We ran HSE06 on r2SCAN+rVV10 geometries on polar orthorhombic (Pca21) ZrO2 with Al on 6.25% of the cation sites and Ta on 6.25% of the cation sites (clamped to the polar phase's (001) plane at +2% biaxial strain, in its own lowest orientation, one quasi-random Zr28Al2Ta2O64 cell) (remark: not checked against measurements) and found that its energy relative to the monoclinic film is 72.9 meV per formula unit.